formula; space group; case; theory; result
Y2Pt2Sn; P4/mbm; -; DFT-HSE06; calculated band gap 0.00 eV
Zr5Ru; C2/m; (100) surface, 5.1 Å film; TM; DOS within ~0.2 eV of E_F 1.420 states/eV per atom